Relaxed structures from a DFT study of interstitial O near the interface of SiO2 on 4H-SiC(1-100)

They can include metastable forms and reference structures, such as a clean host or a free molecule. Learned potentials proposed many of the starting structures, and made any amorphous part.

A periodic cell (C80H4O70Si112), relaxed in r2SCAN:
266
Lattice="12.3112 0 0 0 10.0772 0 -0.1149 0.7693 25.09" pbc="T T T"
Si 4.519 5.274 0.158
C 7.783 6.993 0.166
C 1.501 7.182 0.237
C 4.609 7.183 0.151
C 10.749 7.454 0.206
H 3.033 10.039 0.171
Si 1.476 5.3 0.277
C 9.172 4.311 0.48
C 12.223 4.545 1.022
C 6.085 4.561 1.013
Si 6.186 7.756 1.033
Si 9.158 2.578 1.109
Si 12.295 2.632 1.135
Si 6.094 2.676 1.113
Si 3.024 2.79 1.113
Si 3.058 7.77 1.127
Si 12.261 7.795 1.123
C 3.023 4.681 1.167
Si 9.245 7.703 1.199
C 3.041 9.639 1.194
C 6.17 9.644 1.155
C 9.177 9.625 1.216
C 12.246 9.673 1.219
O 9.367 5.255 1.539
Si 1.5 0.213 2.048
Si 4.594 0.203 2.015
C 1.526 2.11 2.024
C 4.551 2.104 1.988
C 10.721 2.105 2.047
Si 7.662 0.19 2.095
Si 10.717 0.19 2.099
C 7.63 2.099 2.055
Si 6.136 5.238 2.847
C 6.167 7.135 2.845
Si 12.224 5.247 2.869
Si 3.04 5.27 2.928
C 12.283 7.138 2.918
C 3.059 7.156 2.914
Si 9.217 5.369 3.145
C 9.21 7.218 3.051
Si 1.507 2.74 3.803
Si 4.574 2.732 3.783
Si 7.663 2.73 3.817
Si 10.73 2.733 3.823
C 1.48 4.628 3.787
C 4.595 4.622 3.779
C 7.655 4.62 3.811
Si 1.508 7.765 3.811
Si 4.61 7.77 3.774
Si 7.657 7.794 3.842
C 1.505 9.657 3.825
C 4.597 9.66 3.803
C 10.748 4.62 3.865
Si 10.77 7.794 3.858
C 7.654 9.67 3.864
C 10.748 9.672 3.87
Si -0.022 0.222 4.725
Si 3.049 0.206 4.695
Si 6.117 0.222 4.713
Si 9.204 0.213 4.739
C 3.042 2.108 4.687
C 6.114 2.115 4.684
C 9.2 2.109 4.717
C 12.28 2.117 4.701
Si 4.59 5.249 5.566
Si 1.496 5.253 5.588
Si 7.65 5.254 5.607
Si 10.764 5.255 5.632
C 1.512 7.146 5.602
C 4.602 7.146 5.567
C 7.66 7.146 5.61
C 10.76 7.147 5.628
Si 3.042 2.73 6.461
Si 6.122 2.729 6.457
Si 9.209 2.734 6.493
Si 12.278 2.733 6.482
C -0.027 4.62 6.514
C 3.048 4.62 6.472
C 6.114 4.615 6.469
C 9.207 4.625 6.491
Si -0.022 7.771 6.511
Si 3.06 7.764 6.476
Si 6.128 7.772 6.483
Si 9.211 7.77 6.499
C -0.026 9.66 6.502
C 3.049 9.655 6.479
C 6.127 9.66 6.486
C 9.212 9.659 6.509
C 4.586 2.103 7.326
C 1.499 2.103 7.356
C 7.662 2.106 7.355
C 10.75 2.114 7.397
Si 1.51 10.286 7.377
Si 4.587 10.284 7.359
Si 7.669 10.289 7.376
Si 10.752 10.291 7.399
Si 6.119 5.248 8.239
Si 3.052 5.245 8.271
Si 9.208 5.253 8.273
Si 12.271 5.25 8.292
C -0.032 7.143 8.298
C 3.063 7.14 8.269
C 6.141 7.141 8.253
C 9.211 7.146 8.277
Si 1.489 2.719 9.128
Si 4.592 2.726 9.081
Si 7.662 2.73 9.126
C 7.654 4.619 9.105
Si 4.62 7.754 9.149
C 4.596 9.638 9.127
Si 10.752 2.736 9.189
C 1.496 4.609 9.155
C 4.604 4.615 9.167
C 10.73 4.628 9.217
Si 1.517 7.765 9.16
Si 7.674 7.771 9.159
Si 10.733 7.771 9.191
C 1.504 9.652 9.16
C 7.679 9.657 9.151
C 10.756 9.66 9.18
C 3.053 2.068 9.918
C 6.108 2.092 9.965
C 9.196 2.102 10.027
Si 3.062 10.248 10.013
Si 6.128 10.284 10.002
C -0.014 2.117 10.111
Si -0.022 10.29 10.087
Si 9.216 10.295 10.052
Si 1.489 5.254 10.922
Si 7.646 5.255 10.854
C 1.521 7.145 10.941
C 4.665 7.133 10.937
C 7.681 7.153 10.946
Si 4.646 5.24 10.984
Si 10.719 5.277 11.025
C 10.713 7.17 11.001
Si 3.038 2.718 11.617
Si 6.067 2.695 11.72
Si 9.209 2.705 11.802
C 3.037 4.605 11.753
C 9.121 4.582 11.786
Si 3.112 7.715 11.783
Si -0.03 7.778 11.82
Si 6.175 7.819 11.843
C 3.076 9.587 11.797
C 6.139 9.693 11.772
C 9.22 9.713 11.844
Si -0.014 2.771 11.929
C 6.205 4.569 11.866
C -0.041 4.664 11.928
Si 9.177 7.835 11.883
C -0.018 9.642 11.886
C 4.516 2.107 12.599
C 7.603 2.134 12.64
C 1.612 2.066 12.653
C 10.736 2.103 12.723
Si 1.57 10.239 12.686
Si 4.591 10.294 12.66
Si 7.649 10.346 12.684
Si 10.763 10.306 12.794
O 8.693 4.964 13.159
O 3.286 6.943 13.238
O 12.23 7.11 13.322
Si 7.149 4.467 13.534
Si 2.993 5.351 13.46
O 6.388 7.511 13.475
O 8.979 7.58 13.518
Si 0.083 5.509 13.615
H 10.67 2.495 13.747
O 7.306 2.853 13.894
O 2.121 2.536 13.957
Si 3.765 2.786 14.134
H 4.624 9.836 14.064
O 1.565 5.265 14.202
O 1.727 9.729 14.216
O 7.612 9.736 14.201
O 4.004 4.415 14.338
Si 7.662 8.106 14.35
O 10.824 9.824 14.363
O 11.386 5.044 14.788
O 6.643 5.134 14.884
O 4.2 2.081 15.497
O 2.817 7.757 15.733
Si 1.772 9.004 15.653
O 7.668 7.827 15.948
O 0.255 8.501 15.943
Si 11.209 9.394 15.881
Si 11.325 4.66 16.358
Si 6.1 5.164 16.403
O 10.999 3.078 16.497
O 5.076 6.421 16.491
O 9.996 8.642 16.608
O 2.276 10.111 16.738
O 11.544 0.6 16.785
Si 4.183 2.838 16.929
Si 3.98 7.535 16.851
O 5.468 3.79 16.978
O 10.106 5.449 17.042
O 2.931 3.85 17.086
O 0.435 4.923 17.128
O 4.612 9.032 17.144
O 7.407 5.264 17.302
Si 8.551 8.327 17.254
Si 11.687 2.004 17.495
Si 3.557 10.157 17.741
O 0.912 2.426 17.765
Si 1.516 3.93 17.841
O 4.15 1.577 17.954
Si 8.809 5.513 18.006
O 7.888 9.623 18.014
O 3.203 7.108 18.217
O 8.71 7.119 18.355
O 11.002 2.021 18.954
O 8.944 4.33 19.128
O 3.103 9.595 19.197
O 1.801 4.36 19.37
Si 3.29 8.018 19.558
Si 8.025 10.172 19.562
O 7.912 1.755 19.755
O 9.523 9.671 19.929
O 4.778 7.807 20.125
Si 8.564 3.213 20.278
O 11.765 8.152 20.312
O 2.108 7.56 20.532
O 6.939 9.353 20.488
Si 11.268 2.119 20.554
Si 1.199 4.321 20.868
Si 10.757 9.303 20.889
O 0.189 3.064 20.984
Si 6.073 8.07 21.037
O 9.893 2.776 21.106
O 0.376 5.712 21.095
O 6.933 6.689 21.056
Si 0.623 7.315 21.098
O 11.551 10.7 21.12
O 7.684 4.125 21.328
O 2.433 4.111 21.929
Si 7.667 5.604 22.014
O 10.096 8.732 22.249
O 9.158 6.25 22.311
O 5.499 8.267 22.532
O 0.564 7.892 22.604
O 2.934 8.916 23.087
Si 9.449 7.615 23.157
Si 2.744 4.499 23.471
O 6.985 5.523 23.486
H 11.074 4.705 23.582
Si 4.472 8.889 23.601
O 4.087 5.411 23.737
Si 1.409 8.779 23.652
O 0.791 10.296 23.696
O 4.958 10.456 23.72
O 7.626 0.746 23.841
O 10.503 0.809 23.862
O 1.473 5.445 23.859
O 8.096 8.174 23.879
O 10.562 7.05 24.319
Si 6.173 1.07 24.541
Si 9.063 1.035 24.582
Si 11.971 0.994 24.571
O 2.844 3.262 24.556
O 5.987 2.689 24.725
O 9.027 2.654 24.735
O -0.104 2.624 24.751
Si 10.737 5.414 24.818
Si 7.408 5.871 25.032

A periodic cell (C80H4O70Si112, charge +1, net moment 1 μB), relaxed in HSE06:
266
Lattice="12.3112 0 0 0 10.0772 0 -0.1149 0.7693 25.09" pbc="T T T"
Si 4.519 5.272 0.166
C 7.773 7.001 0.183
C 1.508 7.181 0.243
C 4.61 7.183 0.157
H 3.039 10.039 0.18
Si 1.491 5.294 0.291
C 10.74 7.294 0.384
C 9.186 4.335 0.491
C 6.087 4.565 1.024
C 12.226 4.551 1.031
Si 9.171 2.583 1.114
Si 12.29 2.628 1.146
Si 6.093 2.678 1.124
Si 3.026 2.79 1.118
Si 3.071 7.77 1.139
Si 6.169 7.76 1.05
C 3.028 4.681 1.179
Si 0.024 7.796 1.191
C 3.043 9.639 1.202
C 6.166 9.647 1.166
C 9.167 9.615 1.234
C 12.246 9.66 1.227
Si 9.162 7.714 1.275
O 9.378 5.267 1.543
Si 4.592 0.206 2.03
C 1.523 2.108 2.023
C 4.551 2.105 1.994
Si 1.51 0.213 2.062
Si 7.649 0.197 2.112
Si 10.715 0.188 2.118
C 7.638 2.103 2.052
C 10.723 2.101 2.056
Si 6.133 5.239 2.858
Si 12.229 5.233 2.888
Si 3.043 5.268 2.94
C 6.166 7.136 2.853
C 12.278 7.131 2.938
C 3.059 7.155 2.919
C 9.208 7.215 3.077
Si 9.218 5.361 3.158
Si 1.507 2.736 3.809
Si 4.573 2.732 3.789
Si 7.665 2.729 3.823
Si 10.731 2.727 3.836
C 1.482 4.625 3.791
C 4.595 4.623 3.783
C 7.655 4.62 3.811
Si 1.518 7.766 3.83
Si 4.609 7.77 3.787
C 1.504 9.656 3.83
C 4.596 9.66 3.809
C 10.749 4.616 3.869
Si 7.644 7.798 3.865
Si 10.768 7.798 3.885
C 7.652 9.672 3.872
C 10.748 9.671 3.878
Si -0.02 0.222 4.737
Si 3.05 0.207 4.705
Si 6.113 0.224 4.723
C 3.042 2.107 4.685
C 6.114 2.115 4.68
C 9.2 2.107 4.717
C 12.281 2.114 4.702
Si 9.201 0.214 4.751
Si 1.496 5.249 5.596
Si 4.589 5.248 5.573
Si 7.649 5.252 5.614
Si 10.764 5.252 5.642
C 1.511 7.142 5.605
C 4.6 7.144 5.569
C 7.658 7.144 5.616
C 10.759 7.143 5.634
Si 3.04 2.728 6.463
Si 6.122 2.728 6.457
Si 9.208 2.732 6.497
Si 12.278 2.73 6.486
C -0.028 4.617 6.513
C 3.047 4.618 6.47
C 6.113 4.613 6.466
C 9.207 4.624 6.488
Si -0.022 7.769 6.52
Si 3.059 7.762 6.483
Si 6.125 7.771 6.49
Si 9.209 7.769 6.507
C -0.027 9.657 6.502
C 3.047 9.652 6.478
C 6.126 9.659 6.486
C 9.212 9.657 6.51
C 4.585 2.1 7.317
C 7.662 2.104 7.348
C 1.498 2.101 7.35
C 10.75 2.112 7.391
Si 1.51 10.284 7.381
Si 4.585 10.283 7.36
Si 7.668 10.288 7.377
Si 10.752 10.29 7.402
Si 6.117 5.247 8.238
C 6.14 7.138 8.25
Si 3.051 5.243 8.272
Si 12.269 5.248 8.294
Si 9.208 5.252 8.273
C -0.034 7.14 8.295
C 3.061 7.137 8.265
C 9.211 7.143 8.274
Si 1.488 2.716 9.124
Si 4.591 2.725 9.075
Si 7.661 2.729 9.121
C 1.494 4.606 9.147
C 7.653 4.616 9.094
Si 4.619 7.752 9.147
C 4.595 9.636 9.12
C 7.68 9.655 9.143
Si 10.752 2.734 9.186
C 4.603 4.613 9.158
C 10.728 4.625 9.211
Si 1.516 7.763 9.159
Si 7.673 7.77 9.156
Si 10.732 7.769 9.19
C 1.503 9.649 9.154
C 10.757 9.658 9.175
C 3.052 2.064 9.903
C 6.107 2.089 9.95
C 9.195 2.101 10.014
Si 3.061 10.246 10.008
Si 6.127 10.284 9.992
Si 9.216 10.295 10.046
C -0.014 2.114 10.1
Si -0.022 10.287 10.085
Si 7.646 5.253 10.843
Si 1.485 5.251 10.916
C 1.519 7.141 10.933
C 4.666 7.131 10.927
C 7.679 7.152 10.935
Si 4.646 5.237 10.975
Si 10.715 5.274 11.02
C 10.709 7.168 10.991
Si 3.036 2.715 11.602
Si 6.066 2.693 11.704
C 3.035 4.602 11.736
Si 9.208 2.703 11.789
C 6.204 4.566 11.847
C 9.116 4.582 11.781
Si 3.111 7.711 11.772
Si -0.032 7.772 11.812
Si 6.176 7.823 11.831
C 3.077 9.584 11.784
C 6.139 9.696 11.756
C 9.221 9.714 11.832
Si -0.013 2.765 11.916
C -0.044 4.66 11.916
Si 9.173 7.838 11.871
C -0.017 9.638 11.88
C 1.615 2.066 12.643
C 4.513 2.108 12.58
C 7.602 2.139 12.627
Si 4.592 10.296 12.643
C 10.736 2.101 12.705
Si 1.573 10.238 12.679
Si 7.648 10.35 12.666
Si 10.763 10.306 12.785
O 8.687 4.962 13.132
O 3.285 6.936 13.22
O 12.22 7.1 13.307
Si 2.988 5.348 13.441
Si 7.148 4.463 13.512
O 6.389 7.522 13.459
O 8.973 7.585 13.5
Si 0.08 5.505 13.606
H 10.67 2.493 13.729
O 2.119 2.541 13.924
O 7.31 2.851 13.863
H 4.631 9.844 14.047
Si 3.758 2.79 14.115
O 1.563 5.265 14.18
O 1.744 9.73 14.206
O 7.611 9.744 14.18
O 3.995 4.414 14.318
Si 7.662 8.119 14.33
O 10.826 9.834 14.355
O 11.396 5.04 14.79
O 6.625 5.128 14.853
O 4.188 2.089 15.479
Si 1.783 9.008 15.645
O 2.82 7.756 15.73
O 7.675 7.845 15.927
O 0.263 8.519 15.932
Si 11.213 9.402 15.871
Si 11.341 4.656 16.358
Si 6.101 5.158 16.377
O 11.008 3.078 16.5
O 5.08 6.413 16.486
O 10.004 8.647 16.601
O 2.295 10.105 16.733
O 11.539 0.603 16.782
Si 3.986 7.528 16.841
Si 4.195 2.831 16.916
O 5.476 3.786 16.959
O 2.943 3.833 17.11
O 0.45 4.912 17.127
O 10.129 5.439 17.058
O 4.627 9.019 17.133
Si 8.557 8.329 17.233
O 7.424 5.255 17.251
Si 11.691 2.002 17.492
Si 3.582 10.15 17.723
O 0.912 2.42 17.773
Si 1.523 3.918 17.844
O 4.185 1.563 17.93
Si 8.808 5.51 17.98
O 7.899 9.62 18.011
O 3.217 7.109 18.213
O 8.703 7.114 18.327
O 11.009 2.013 18.956
O 8.906 4.338 19.121
O 3.137 9.599 19.187
O 1.791 4.352 19.378
Si 3.295 8.024 19.546
Si 8.01 10.173 19.551
O 7.9 1.754 19.751
O 9.495 9.667 19.96
O 4.762 7.784 20.155
Si 8.544 3.216 20.259
O 11.756 8.168 20.337
Si 11.255 2.134 20.549
O 2.096 7.593 20.514
O 6.918 9.356 20.473
Si 1.192 4.325 20.869
Si 10.743 9.317 20.894
O 0.168 3.08 21
Si 6.063 8.078 21.035
O 9.877 2.794 21.089
O 0.387 5.727 21.1
O 6.945 6.708 21.083
Si 0.628 7.329 21.094
O 11.514 10.72 21.148
O 7.67 4.123 21.329
O 2.42 4.114 21.941
Si 7.64 5.589 22.018
O 10.089 8.719 22.263
O 9.141 6.227 22.356
O 5.517 8.287 22.543
O 0.58 7.894 22.611
Si 9.394 7.613 23.129
O 2.947 8.928 23.102
Si 2.742 4.5 23.476
H 11.107 4.828 23.545
O 6.98 5.529 23.501
Si 4.485 8.898 23.607
Si 1.428 8.781 23.65
O 0.786 10.286 23.715
O 4.961 10.464 23.736
O 4.084 5.41 23.751
O 7.626 0.769 23.866
O 1.477 5.447 23.877
O 8.138 8.228 23.947
O 10.501 10.765 23.947
O 10.538 7.149 24.377
Si 9.054 1.035 24.61
Si 11.981 0.996 24.589
Si 6.168 1.081 24.556
O 2.838 3.267 24.565
O 9.086 2.65 24.743
O 5.99 2.697 24.738
O 12.172 2.622 24.757
Si 10.754 5.436 24.826
Si 7.402 5.874 25.043

A periodic cell (C80H4O70Si112), relaxed in HSE06:
266
Lattice="12.3112 0 0 0 10.0772 0 -0.1149 0.7693 25.09" pbc="T T T"
Si 4.528 5.241 0.161
C 7.782 6.952 0.22
C 4.618 7.153 0.162
H 3.041 9.995 0.184
Si 1.439 5.256 0.326
C 1.483 7.142 0.255
C 10.713 6.913 0.463
Si 10.537 5.068 0.63
Si 9.206 2.688 0.961
C 6.133 4.533 0.991
Si 12.278 2.595 1.148
Si 6.121 2.654 1.108
Si 3.029 2.753 1.119
Si 3.064 7.727 1.136
Si 6.188 7.721 1.057
C 12.237 4.491 1.168
C 3.026 4.646 1.187
Si 12.27 7.708 1.208
C 9.179 9.521 1.24
C 3.05 9.595 1.206
C 6.182 9.618 1.171
C 12.236 9.588 1.228
Si 9.195 7.647 1.274
O 9.422 4.668 1.839
Si 4.605 0.172 2.022
C 1.528 2.056 2.022
C 4.569 2.074 1.985
C 7.691 2.123 2.006
C 10.71 2.086 2.034
Si 1.506 0.16 2.053
Si 7.683 0.188 2.084
Si 10.71 0.165 2.098
Si 6.172 5.204 2.849
Si 3.07 5.23 2.946
C 3.074 7.117 2.927
C 6.183 7.102 2.862
Si 12.294 5.184 2.99
C -0.011 7.084 2.975
C 9.238 7.125 3.07
Si 9.254 5.293 3.301
Si 1.529 2.689 3.808
Si 4.598 2.698 3.778
Si 7.693 2.708 3.8
Si 10.749 2.7 3.828
C 1.538 4.58 3.846
C 4.628 4.59 3.783
Si 1.536 7.732 3.838
Si 4.627 7.736 3.785
C 1.52 9.62 3.835
C 4.615 9.627 3.808
C 7.656 4.596 3.881
Si 7.671 7.759 3.85
Si 10.787 7.755 3.891
C 7.679 9.644 3.857
C 10.759 9.636 3.873
C 10.815 4.587 3.987
Si -0.006 0.187 4.731
Si 3.069 0.173 4.699
Si 6.137 0.193 4.71
Si 9.219 0.189 4.744
C -0.012 2.078 4.706
C 3.068 2.071 4.688
C 6.142 2.083 4.671
C 9.218 2.082 4.72
Si 1.532 5.219 5.63
Si 4.615 5.22 5.574
Si 7.655 5.229 5.649
C 1.532 7.113 5.621
C 4.62 7.117 5.575
C 7.68 7.125 5.622
Si 10.803 5.228 5.708
C 10.778 7.122 5.658
Si 6.145 2.701 6.45
Si -0.012 2.704 6.488
Si 3.065 2.7 6.462
Si 9.227 2.711 6.496
C 3.081 4.591 6.492
C 6.125 4.588 6.492
C 9.224 4.603 6.521
Si -0.001 7.748 6.529
Si 3.081 7.737 6.487
Si 6.145 7.75 6.488
Si 9.226 7.75 6.515
C -0.008 9.634 6.507
C 3.067 9.626 6.481
C 6.146 9.637 6.484
C 9.229 9.637 6.512
C 0.012 4.592 6.561
C 4.609 2.076 7.32
C 1.522 2.077 7.355
C 7.68 2.084 7.353
C 10.769 2.092 7.397
Si 1.53 10.262 7.378
Si 4.606 10.26 7.355
Si 7.686 10.268 7.374
Si 10.77 10.27 7.399
Si -0.015 5.228 8.321
Si 3.076 5.222 8.285
Si 6.132 5.227 8.252
Si 9.224 5.234 8.291
C -0.014 7.121 8.31
C 3.081 7.117 8.275
C 6.158 7.119 8.255
C 9.227 7.126 8.287
Si 1.509 2.699 9.125
Si 4.612 2.707 9.075
Si 7.679 2.713 9.121
C 7.668 4.6 9.111
Si 4.637 7.735 9.149
C 4.613 9.618 9.121
C 7.696 9.639 9.145
Si 10.77 2.718 9.187
C 1.521 4.588 9.168
C 4.623 4.595 9.178
C 10.747 4.61 9.229
Si 1.536 7.746 9.164
Si 7.689 7.754 9.159
Si 10.749 7.753 9.195
C 1.522 9.632 9.157
C 10.773 9.643 9.176
C 3.074 2.049 9.908
C 6.126 2.074 9.955
C 9.212 2.087 10.018
Si 3.08 10.23 10.006
Si 6.144 10.269 9.991
Si 9.232 10.281 10.043
C 0.005 2.1 10.103
Si -0.006 10.274 10.079
Si 1.506 5.238 10.927
Si 7.661 5.241 10.853
C 1.537 7.129 10.94
C 4.681 7.118 10.933
C 7.694 7.14 10.94
Si 4.663 5.224 10.986
Si 10.732 5.262 11.031
C 10.726 7.156 11
Si 3.055 2.705 11.604
Si 6.083 2.682 11.707
C 3.053 4.592 11.749
Si 9.224 2.694 11.79
C 9.132 4.573 11.793
Si 3.128 7.701 11.777
Si -0.015 7.765 11.812
Si 6.189 7.812 11.83
C 3.093 9.574 11.786
C 6.153 9.685 11.756
C 9.235 9.704 11.83
Si 0.005 2.757 11.916
C 6.22 4.554 11.858
C -0.026 4.652 11.927
Si 9.188 7.828 11.873
C -0.005 9.63 11.872
C 1.631 2.058 12.641
C 4.531 2.098 12.586
C 7.618 2.13 12.63
Si 4.607 10.287 12.644
C 10.753 2.094 12.703
Si 1.583 10.231 12.666
Si 7.663 10.341 12.661
Si 10.777 10.3 12.778
O 8.701 4.947 13.146
O 3.3 6.929 13.229
O 12.248 7.101 13.311
Si 3.002 5.341 13.449
Si 7.16 4.45 13.521
O 6.397 7.514 13.458
O 8.982 7.577 13.502
Si 0.096 5.506 13.611
H 10.687 2.481 13.729
O 2.135 2.526 13.925
O 7.325 2.837 13.87
H 4.643 9.835 14.049
Si 3.773 2.785 14.119
O 1.577 5.257 14.19
O 1.729 9.717 14.189
O 7.623 9.739 14.176
O 4.009 4.409 14.325
Si 7.668 8.113 14.325
O 10.832 9.84 14.349
O 11.4 5.067 14.791
O 6.628 5.12 14.855
O 4.201 2.106 15.493
Si 1.766 9.028 15.64
O 2.8 7.777 15.735
O 7.663 7.845 15.918
Si 11.196 9.435 15.878
O 0.246 8.551 15.952
Si 11.326 4.695 16.362
Si 6.094 5.189 16.376
O 10.985 3.119 16.49
O 5.072 6.448 16.457
O 9.97 8.698 16.592
O 2.287 10.158 16.686
O 11.513 0.646 16.774
Si 3.979 7.558 16.836
Si 4.183 2.866 16.923
O 5.46 3.826 16.972
O 10.114 5.494 17.045
O 2.926 3.862 17.107
O 0.434 4.943 17.136
O 4.604 9.057 17.121
Si 8.521 8.378 17.223
O 7.412 5.301 17.25
Si 11.666 2.045 17.487
O 0.896 2.445 17.746
Si 3.554 10.19 17.7
Si 1.506 3.942 17.85
O 4.165 1.597 17.935
O 7.809 9.669 17.945
Si 8.797 5.567 17.978
O 3.226 7.13 18.209
O 8.685 7.169 18.319
O 10.987 2.093 18.944
O 8.905 4.394 19.107
O 3.054 9.641 19.14
O 1.769 4.354 19.385
Si 3.24 8.075 19.527
Si 7.975 10.249 19.482
O 7.853 1.831 19.702
O 9.506 9.788 19.75
Si 8.502 3.285 20.249
O 4.701 7.913 20.159
O 11.666 8.195 20.349
O 2.013 7.628 20.437
O 6.909 9.426 20.428
Si 11.205 2.175 20.546
Si 10.636 9.375 20.819
Si 1.149 4.35 20.876
O 0.123 3.109 21.003
O 6.871 6.761 20.964
Si 6.04 8.155 21.002
O 11.45 0.675 21.115
O 9.824 2.833 21.078
O 0.344 5.753 21.066
Si 0.564 7.36 21.069
O 7.633 4.211 21.297
O 2.372 4.132 21.949
Si 7.593 5.706 21.961
O 9.766 8.86 22.066
O 9.076 6.358 22.254
O 5.533 8.334 22.525
O 0.597 7.905 22.577
Si 9.402 7.709 23.102
O 2.948 8.879 23.118
O 6.865 5.683 23.417
Si 2.691 4.482 23.496
Si 4.487 8.88 23.615
Si 1.42 8.747 23.66
O 0.815 10.268 23.727
H 9.278 4.526 23.776
O 4.026 5.406 23.75
O 4.934 10.453 23.764
O 1.396 5.371 23.926
O 7.613 10.76 23.857
O 8.134 8.226 24.005
O 10.52 10.618 23.954
O 10.686 7.574 24.1
Si 9.059 0.882 24.606
Si 11.979 0.94 24.595
Si 6.176 1.044 24.556
O 2.838 3.235 24.564
O 6.011 2.663 24.725
O 9.115 2.458 24.767
O 12.157 2.569 24.764
C 9.135 4.92 24.773
Si 7.465 5.844 24.951
